First-principles data

Task: estimate the HSE06-D3(BJ)//r²SCAN+rVV10 result for the reaction PH2* + H* → PH* + H2(g) (elimination from an adsorbed fragment; the group's H leaves with the other site's H) at two bonded surface atoms (Ge-PH2 and Ge-H) on Si(110) with all other surface sites terminated by H (1.25 nm² supercell) (remark: its k-points omit Γ, so the gap may be too wide).
Answer: computed E_gap (thin slab, incl. surface states, before reaction) 2.47 eV, E_HOMO (slab, vs. vacuum, before reaction) -5.53 eV, lowest unoccupied eigenvalue of the slab prior to the step (E_vac = 0) -3.05 eV and computed HOMO–LUMO gap of the thin slab at the TS (including surface states) 1.51 eV

Task: estimate the HSE06-D3(BJ)//r²SCAN+rVV10 result for the reaction Br* + H* → HBr(g) (recombinative desorption) at facing atoms of two dimer rows (Si-Br and Si-H) on otherwise H-terminated Si(001)-(2×1) (2.36 nm² supercell) (remark: its k-points omit Γ, so the gap may be too wide).
Answer: computed E_gap (thin slab, incl. surface states, before reaction) 2.40 eV, E_HOMO (slab, vs. vacuum, before reaction) -5.73 eV, lowest unoccupied eigenvalue of the slab prior to the step (E_vac = 0) -3.33 eV, computed band gap of the thin slab after the reaction step (surface states included, any gas-phase product removed) 1.56 eV, ε_HOMO of the product slab relative to the vacuum level after removal of any volatile product -5.32 eV and E_LUMO of the reacted slab vs. vacuum (any gas-phase product removed) -3.76 eV

Q: What does HSE06-D3(BJ)//r²SCAN+rVV10 give for the etch step (*O)SiCl3 + HCl(g) → *OH + SiCl4(g) (HCl breaking the last Si-O back bond; once the site has reacted with 2 HCl) on α-cristobalite SiO2(101) surface with a coverage of 4.9 Cl/nm² (1.63 nm² surface cell)?
A: The computed electronic gap of the starting thin slab model, counting surface states is 7.47 eV, the HOMO level of the slab before the etch step (E_vac = 0) is -8.94 eV, the vacuum-referenced lowest unoccupied eigenvalue of the slab prior to the step is -1.47 eV, the computed HOMO–LUMO gap of the thin slab at the transition state, including surface states is 5.86 eV, the computed band gap Eg of the thin slab after reaction (surface states included, any gas-phase product removed) is 7.68 eV and the position of the slab's highest occupied electronic level after the step and loss of any gaseous product (vacuum level set to zero) is -9.24 eV.

Q: What does HSE06-D3(BJ)//r²SCAN+rVV10 give for the etch step *AlF2 + *O + HF(g) + H2O(g) → *AlF2-F + *O-H + H2O(g) (HF splitting its H-F bond over AlF2 and O, with H2O as the proton's relay) on α-Al2O3(0001) covered by 5.1 terminal F and 5.1 bridging F atoms per nm² (1.37 nm² surface cell)?
A: The computed electronic gap of the starting thin slab model, counting surface states is 7.61 eV, the HOMO level of the slab before the etch step (E_vac = 0) is -11.20 eV and the vacuum-referenced lowest unoccupied eigenvalue of the slab prior to the step is -3.60 eV.